DFT results

At the OFR2 level, TiNi4Al5 in P4/mmm shows a formation energy from the elements of -0.62 eV atom⁻¹. At the DFT (r2SCAN) level, Ta2WGe2Si4 in C222 shows a formation energy from the elements of -0.26 eV atom⁻¹. At the BEEF-vdW level, Ga₃AlPBi₃ in Pmm2, orthorhombic shows a formation energy from the elements of -0.05 eV atom⁻¹. According to r2SCAN-L, ordered Zr₀.₅Ti₀.₅Ge₀.₅Si₁.₅ in C2, monoclinic (remark: doubtful: it includes the strain energy of another functional's geometry) has a formation energy from the elements of -0.38 eV atom⁻¹. According to PET-OMAD-S (machine-learned potential), SnGe₅ in P4̄m2, tetragonal has a formation energy from the elements of 0.03 eV atom⁻¹. According to DFT (r2SCAN), MoRu2Al in P4/mmm has a formation energy from the elements of -0.40 eV atom⁻¹. At the DFT (r2SCAN) level, RbKAuAs in P2₁/m, monoclinic shows a formation energy from the elements of -0.62 eV atom⁻¹. At the DFT-PBEsol level, CdGeAs₂ in P4̄m2, tetragonal shows a formation energy from the elements of 0.01 eV atom⁻¹. As measured, CdGeAs2 (I-42d) has a formation enthalpy of -64.8 kJ/mol. According to DFT-PBEsol, ZrRuTe in F4̄3m, cubic has a formation energy from the elements of -0.71 eV atom⁻¹. At the DFT (r2SCAN) level, BePbSn2Te4 in P2/m shows a formation energy from the elements of -0.13 eV atom⁻¹. At the WC level, In₅GaNP₄As in R3, rhombohedral (remark: doubtful: it includes the strain energy of another functional's geometry) shows a formation energy from the elements of -0.17 eV atom⁻¹. At the MS0 level, HfNb₂RuN₄ in P3m1, trigonal shows a formation energy from the elements of -0.69 eV atom⁻¹.